Calculated properties

| crystal | space group | system | theory | result |
|---|---|---|---|---|
| Po | R-3m | (10-10) surface, 5.5 Å film | TASK | density of states within about 0.2 eV of the Fermi level 0.184 states/eV per atom |
| Ta3WMo | C2/m | - | SevenNet-0 (machine-learned potential) | shear modulus (Hill average) 42.71 GPa; Young's modulus (Hill average) 121.0 GPa; Poisson's ratio (Hill average) 0.417; longitudinal speed of sound in a polycrystal 4.347 km/s; transverse speed of sound in a polycrystal 1.642 km/s; elastic Debye temperature 214.7 K |
| RuNi3Cu2 | P3m1 | - | GGA-PBEsol | lowest optical phonon at the zone centre (negative if imaginary) 67.07 cm⁻¹ |
| Ti3Ni | Pm-3n | zinc-for-nickel substitution (Zn_Ni), 1 of 8 replaced | PET-OMat-S (machine-learned potential) | substitution energy 0.46 eV |